DFT results

compound & space group & case & functional & result \\
\hline
trigonal Cd$_{3}$Hg$_{2}$Zn$_{3}$S$_{8}$ & P3m1 & (0001) in-plane biaxial strain of -3% & HSE06 hybrid DFT & lowest optical phonon at the zone centre (negative if imaginary) 18.28 cm⁻¹ \\
trigonal Al$_{4}$N$_{2}$PAs & P3m1 & in the Ga$_{4}$N$_{2}$PAs lattice & HSE06 hybrid DFT & density of states within about 0.2 eV of the Fermi level 0.032 states/eV per atom \\
orthorhombic Al$_{3}$TaO$_{7}$ & C222$_{1}$ & - & r²SCAN+rVV10 & volume 9.9 Å³/atom \\
tetragonal PdNiIn$_{2}$ & P4/mmm & - & r2SCAN meta-GGA & resistivity from phonons at 300 K (in the basal plane) 9.410 μΩ cm; resistivity from phonons at 300 K (along c) 10.74 μΩ cm; electron-phonon coupling constant λ 0.422; electrons' mean free path at 300 K 11.82 nm \\
triclinic ordered CaBr$_{3.5}$Cl$_{0.5}$ & P1 & - & DFT (PBEsol) & formation energy -1.39 eV/atom \\
SrZn2SiAs & I4mm & - & PET-OMAD-S (machine-learned potential) & formation energy -0.40 eV/atom \\
rhombohedral TiAs$_{2}$S$_{6}$ & R3 & (0001) in-plane biaxial strain of -0.75% & r2SCAN meta-GGA & theoretical smallest direct gap 1.606 eV \\
Mo3Ni & Pm-3n & - & DFT (PBEsol) & lowest optical phonon at the zone centre (negative if imaginary) 114.1 cm⁻¹ \\